First-principles data

diamond cubic Si, nearest-neighbor N_i–C_i pair, ground-state structure at each charge state q; DFT-HSE06; trace of the relaxation volume tensor for q = -1, EF at the VBM: 15.5 Å3; relaxation volume in charge state -1 with the Fermi level at the conduction band minimum: 18.3 Å3; minimum dE_f/dε over defect orientations for biaxial tensile strain in the (001) plane, q = -1, EF at the VBM: -223 meV/%; maximum dE_f/dε over defect orientations for biaxial tensile strain in the (001) plane, q = -1, EF at the VBM: 89 meV/%; dE_f/dε for uniaxial stress ∥ [110] (ε > 0 in tension, q = -1, EF = E_VBM, min. over orientations): -175 meV/%; formation energy change per unit tensile strain under [110] uniaxial stress, highest value over orientations, q = -1, EF at the valence band maximum: 54 meV/%
RuAl (space group Pm-3m, #221), point defect Hf_Ru; DFT-r2SCAN; Ω_rel (supercell size: 216 sites): 10.2 Å3; minimum interatomic distance between the defect atom and Al: 2.79 Å; Bader charge of the Hf defect atom: 1.31 e
zinc-blende SiGe (space group F-43m), interstitial Zr, an ordered alloy, in the lowest form on its migration path; DFT-PBEsol (remark: not checked against measurements); defect relaxation volume for q = 0: 14.8 Å3
wurtzite GaN (space group P63mc, #186), point defect Ca_Ga, ground-state structure at each charge state q; DD-r2SCAN (remark: not checked against measurements); trace of the relaxation volume tensor for q = -1, EF at the VBM: 11.1 Å3; relaxation volume in charge state -1 with the Fermi level at the conduction band minimum: 5.1 Å3; dΔE_f/dε for (001) in-plane biaxial strain (positive in tension), q = -1, εF = 0 at the VBM: -230 meV/%; formation energy change per unit tensile strain under [100] uniaxial stress, q = -1, EF at the valence band maximum: -77 meV/%